monoclinic Co₂Fe in No. 15, -1.2% strain applied along the [010] axis; PBEsol+DMFT; largest lasting magnetic moment of any d shell in the paramagnetic regime 1.271 Bohr magnetons; maximum instantaneous local moment of a d shell 2.183 Bohr magnetons; quasiparticle mass enhancement 2.174
tetragonal Mn₂GaGe in No. 107; PBEsol+DMFT; largest lasting magnetic moment of any d shell in the paramagnetic regime 3.123 Bohr magnetons; maximum instantaneous local moment of a d shell 3.397 Bohr magnetons